Computed values

amorphous In-Ga-Zn oxide (In:Ga:Zn = 2:3:1), O atom (of those within 4 Å) whose 1s level changes most at an O vacancy (charge +2) by r2SCAN with a full core hole (remark: such values missed their lab check; a learned potential made the glass; some sites include a lasting rearrangement of the glass) → shift in the centre of gravity of the O K-edge absorption with respect to the same atom in the absence of the defect, mean across the 7 sites with 1 In and 2 Ga bonded neighbours -0.06 eV, O K-edge XAS centroid shift versus the same atom in the defect-free cell, averaged over 4 sites with 1 In, 2 Ga and 1 Zn neighbours -0.22 eV